| Formula | Symmetry | System | Functional | Remark | Result |
|---|---|---|---|---|---|
| cubic Ba₃Nb₄O₁₂ | Im3̄m | - | HSE12 | doubtful: the k-mesh, or the interpolation on it, may be too coarse | density of states within about 0.4 eV of the Fermi level 0.145 states/eV per atom |
| SrCaZnPAs | Cmc21 | neutral Zn-on-P antisite, 30-atom cell | HSE | - | calculated widest gap near the Fermi level 0.448 eV; calculated gap between filled and empty levels 0.135 eV; net spin moment of the cell 1 μB |
| rhombohedral In₂Al₃P₃Sb₂(112̄0) slab | R3m | 6.2 Å thick | r²SCAN | - | mean distance to the nearest neighbour 2.503 Å; distance between the film's outermost nuclei 5.331 Å; shortest distance between two atoms 2.320 Å |
| monoclinic Bi₂Te₂Se | C2/m | - | r2SCAN+rVV10 | - | volume 33 Å³ per atom |
| tetragonal Zr₄FeCu₃(110) slab | P4/mmm | 11.3 Å thick | GGA-PBEsol | - | surface energy 1.8 J/m² |
| tetragonal MgHg₄S₄Te | I4̄m2 | - | r²SCAN | - | lattice constant a 4.278 Å; lattice constant c 29.59 Å; density 6.639 g/cm³; mean distance to the nearest neighbour 2.572 Å; mean distance from S to its 4 nearest neighbours 2.556 Å |
| tetragonal In₄PAs₂Sb(100) slab | I4̄2m | 6.1 Å thick | LDA | doubtful | work function 5.0 eV |
| CaPdBi | - | (100) film, about 11 Å thick (on the ordered crystal's own axes) | HSE12 | - | work function 3.9 eV |